Computed values

With PET-OMat-S (machine-learned potential), we obtain for the (10-10) surface of Sc2GeS (R-3m) (6.4 Å film) an E_surf of 1.33 J m-2.
Calculations on the (100) surface of RaAgSF (P4/nmm) (4.3 Å film) with DFT-HSE06 yield a calculated min. direct gap of 2.007 eV.
Calculations on the (110) surface plane of B2PAs (No. 122) (9.8 Å slab) with HISS yield an ionisation energy of 6.20 eV.
Calculations on KSnH (No. 40) with DFT (LDA) (remark: doubtful: it includes the strain energy of another functional's geometry) yield an enthalpy of formation of -0.24 eV atom⁻¹.